First-principles data

At the r²SCAN+rVV10 level, an Au adatom on Cu(110) shows a minimum adatom–Cu distance in the ground-state adsorption geometry of 2.53 Å, a height h at the preferred adsorption site, above the top atom of the clean surface of 1.33 Å, a net atomic charge from Bader analysis at the most stable site of -0.42 e and a magnitude of the adatom's Hirshfeld magnetic moment (spin only) at the lowest-energy site of 0.00 μ_B.